Calculations on wurtzite AlN with Ca on 25% of the cation sites and Sn on 25% of the cation sites (stress-free, one quasi-random Al24Ca12Sn12N48 cell) with HSE (remark: the same calculation in r2SCAN+rVV10 missed its lab check) yield an optical permittivity perpendicular to c of 4.96 and an optical permittivity along c of 5.11. With r²SCAN, we obtain for Cd-substituted wurtzite ZnO (8.33% cation-site substitution) ((0001) film, -3% biaxial strain, one Zn₄₄Cd₄O₄₈ SQS) (remark: the same calculation in r2SCAN+rVV10 missed its lab check) an optical permittivity perpendicular to c of 4.50 and an optical permittivity along c of 4.74. With GGA-PBEsol, we obtain for In-Gd co-doped wurtzite AlN with 8.33% In and 8.33% Gd on the cation sites (zero stress, one Al₄₀In₄Gd₄N₄₈ special quasirandom structure (SQS)) (remark: the same calculation in r2SCAN+rVV10 missed its lab check) an optical permittivity perpendicular to c of 5.16 and an optical permittivity along c of 5.34. Calculations on wurtzite GaN with Ca on 12.5% of the cation sites and Ge on 12.5% of the cation sites (stress-free, one quasi-random Ga36Ca6Ge6N48 cell) with LDA (remark: the same calculation in r2SCAN+rVV10 missed its lab check) yield an optical permittivity perpendicular to c of 5.93 and an optical permittivity along c of 6.05.